| crystal | symmetry | case | method | remark | result |
|---|---|---|---|---|---|
| CdZn4S2Te3 | R3m | (11-20) surface, 8.3 Å film | GGA-PBEsol | - | surface formation energy 0.29 J/m² |
| MgZnHfO4 | Cm | - | r²SCAN | - | electron band mass 0.42 m_0 |
| CaLa2Ag3Au3 | P-62m | - | GGA-PBEsol | - | ΔH_f -0.51 eV/atom |
| Ni5Sn | R32 | cobalt replacing nickel (next to 9 Ni and 3 Sn), 1 out of 20 | TM | doubtful: it includes the strain energy of another functional's geometry | substitution energy E_sub 0.39 eV |
| ZrTiMoPd | F-43m | - | GGA-PBEsol | - | elastic stiffness constant C44 64.69 GPa; VRH Poisson's ratio 0.324; polycrystalline longitudinal sound velocity 5.574 km/s; transverse elastic wave velocity in the polycrystal 2.846 km/s; Debye temperature derived from elastic moduli 373.2 K |
| V11Ru | C2/m | tantalum replacing vanadium (site 3 of 5), 1 out of 22 | r²SCAN | doubtful: it includes the strain energy of another functional's geometry | substitution energy E_sub 0.33 eV |
| Pb4Se3Te | Imm2 | - | LDA | doubtful: it includes the strain energy of another functional's geometry | ΔH_f -0.45 eV/atom |
| chalcopyrite CdSnAs2 | - | rhodium replacing tin, 1 out of 8 | vdW-DF | doubtful: it includes the strain energy of another functional's geometry | substitution energy E_sub 0.99 eV |
| gamma-Nb5Si3 | - | tungsten replacing silicon, 5.56% W doping | r²SCAN | - | cell parameter a 7.550 Å; unit cell dimension c 5.275 Å; average nearest-neighbor distance at the 11-coordinate dopant site 2.791 Å; change in cell volume per atom 0.757 % |
| Ta2Mo | I4/mmm | (1 1 0) face, 9.1 Å thick film | HSE | - | E_vac − E_F 4.80 eV |
| HfPt3Pd4 | Immm | (1 0 0) face, 9.8 Å thick film | HSE | - | E_vac − E_F 4.90 eV |
| Sn4Si4CGe7 | Cm | gallium replacing tin (site 3 of 4), 12.5% Ga doping | HSE | - | calculated energy gap between occupied and unoccupied states 0.000 eV |
| Ba3Zr2PbO9 | P-3m1 | bismuth replacing zirconium, 1 out of 6 | r²SCAN | - | calculated max. energy gap near E_F 1.515 eV; calculated energy gap between occupied and unoccupied states 0.000 eV |
| Cd5Zn3S7Se | P3m1 | phosphorus replacing sulfur (site 5 of 7), 1 out of 21 | r2SCAN+rVV10 | doubtful | net spin magnetization integrated over the cell 0.500 μB; maximum local spin moment 0.117 μB |
| W6Mo | I4/mmm | - | GGA-PBEsol | - | lowest zone-center optical phonon frequency (negative if imaginary) 81.36 cm⁻¹ |
| β-MoB2 | R-3m | - | GGA-PBEsol | - | DOS near E_F (about ±0.4 eV) 0.292 states/eV per atom |
| InGa5As3Sb3 | Cm | Hg substituting for Ga (site 4 of 5), 5% Hg | HSE | - | calculated max. energy gap near E_F 0.400 eV; calculated energy gap between occupied and unoccupied states 0.000 eV |
| KNa2Au3As2 | R-3m | - | LDA | - | volume per atom 22.3 Å³ per atom |
| Ba2Cu2Cd2S5 | C2/m | - | BEEF-vdW | - | hole eff. mass (directional harmonic avg.) 0.663 m_0 |
| Mg7Sc | I4/mmm | - | GGA-PBEsol | - | DOS near E_F (about ±0.4 eV) 0.555 states/eV per atom |
| BiIn3Se6 | P2_1/m | (0 1 0) face, 6.2 Å thick film | MACE-MPA-0+D3(BJ) (machine-learned potential) | - | surface formation energy 0.63 J/m² |
| Sc6InGa | P4/mmm | - | r2SCAN+SOC | - | DOS near E_F (about ±0.4 eV) 1.359 states/eV per atom |
| Co | - | (0001) film, around 10 angstroms thick, outermost cobalt swapped out for iron | MS1 | - | DOS near E_F (about ±0.2 eV) 0.979 states/eV per atom; spin polarization near the Fermi level -69.57 %; maximum local spin moment 2.710 μB |
| rutile VO2 | P42/mnm | Ag substituting for V, 1 in 8 | OFR2 | - | DOS near E_F (about ±0.4 eV) 0.337 states/eV per atom; spin polarization near the Fermi level 83.12 %; net spin magnetization integrated over the cell 4 μB; maximum local spin moment 1.321 μB |
| TaB2 | P-3m1 | gallium replacing tantalum, 1 out of 18 | GGA-PBEsol | - | DOS near E_F (about ±0.4 eV) 0.318 states/eV per atom |
| KClF2 | R-3m | (11-20) surface, 10.8 Å film | GGA-PBEsol | - | VBM depth below vacuum 6.27 eV |
| Sr5Ca | P-62m | - | HSE | - | calculated energy gap 0.00 eV |
| Ga2TeSe | P6_3mc | - | HLE16 | - | hole eff. mass (directional harmonic avg.) 0.531 m_0 |
| Na3Sr3AsSb2 | P-62m | - | GGA-PBEsol | - | electron band mass 0.12 m_0 |
| ZrTa2SiC4 | P3m1 | hafnium replacing zirconium, 1 out of 4 | GGA-PBEsol | - | substitution energy E_sub -0.08 eV |
| TaWMo2P4 | P3m1 | (11-20) face, 6.4 Å thick film | HSE | - | DOS near E_F (about ±0.2 eV) 0.533 states/eV per atom |
| HgP2 | P4_32_12 | (0 0 1) face, 9.8 Å thick film | HSE | - | VBM depth below vacuum 5.11 eV |